Computed values

Within DFT (PBEsol), orthorhombic MgSiN2 (under uniaxial strain of +2% in the [100] direction) is found to have a longest N bond length in the first coordination shell of 1.774 angstrom and an average lateral strain of -0.522 %.
Within DFT (LDA), AlB3N3P in Cm (under uniaxial strain of -1.5% in the [001] direction) is found to have a longest N bond length in the first coordination shell of 1.614 angstrom and an average lateral strain of 0.207 %.
Sc2AlGa3N6 in Cm (at 3 GPa) was studied in DFT (PBE), where its longest N bond length in the first coordination shell equals 2.199 angstrom and its relative change in volume ΔV/V_0 equals -6.227 %.
WMoN2 in Imm2 (under uniaxial strain of +2.4% in the [010] direction) was studied in DFT (PBE), where its longest N bond length in the first coordination shell equals 2.265 angstrom and its average lateral strain equals -0.677 %.
YSc3InN5 in Cm (under biaxial strain of +1% in the (010) plane) was studied in DFT (PBEsol), where its longest N bond length in the first coordination shell equals 2.473 angstrom and its strain perpendicular to the (010) plane equals -0.488 %.
Within PBE+D3(BJ), B8N6PAs in Pmm2 (under 3 GPa pressure) is found to have a longest N bond length in the first coordination shell of 1.595 angstrom and a relative change in volume ΔV/V_0 of -7.148 %.
Within DFT (PBEsol), HfZr3TiN5 in Cm (under uniaxial strain of -1.2% in the [001] direction) is found to have a longest N bond length in the first coordination shell of 2.324 angstrom and an average lateral strain of 0.365 %.
Within DFT (PBEsol), HfMoN2 in Pnnm is found to have a longest N bond length in the first coordination shell of 2.228 angstrom.
HfTaNb2N4 in P2/m (under 5 GPa pressure) was studied in DFT (LDA), where its longest N bond length in the first coordination shell equals 2.206 angstrom and its relative change in volume ΔV/V_0 equals -1.408 %.
Within DFT (r2SCAN), Zr2TaNb2N5 in Imm2 (under uniaxial strain of +1% in the [100] direction) is found to have a longest N bond length in the first coordination shell of 2.307 angstrom and an average lateral strain of -0.344 %.
Within PBE+D3(BJ), AlB5N6 in Amm2 (under 1.5 GPa pressure) is found to have a longest N bond length in the first coordination shell of 1.536 angstrom and a relative change in volume ΔV/V_0 of -4.173 %.
Within DFT (PBEsol), GeSi2N4 in P21/m (under 10 GPa pressure) is found to have a longest N bond length in the first coordination shell of 1.826 angstrom and a relative change in volume ΔV/V_0 of -4.051 %.
InGa2N3 in Cm (under biaxial strain of -1.5% in the (001) plane) was studied in DFT (PBEsol), where its longest N bond length in the first coordination shell equals 2.143 angstrom and its strain perpendicular to the (001) plane equals 0.880 %.
Within rev-vdW-DF2, BN in Fmm2 (under uniaxial strain of -1% in the [010] direction) is found to have a longest N bond length in the first coordination shell of 1.450 angstrom and an average lateral strain of -0.001 %.
AlB3N4 in Pmm2 (under 0.5 GPa pressure) was studied in rev-vdW-DF2, where its longest N bond length in the first coordination shell equals 1.585 angstrom and its relative change in volume ΔV/V_0 equals -1.503 %.
Within rVV10, Ga2AlBN4 in Cm (under 1.5 GPa pressure) is found to have a longest N bond length in the first coordination shell of 1.822 angstrom and a relative change in volume ΔV/V_0 of -5.392 %.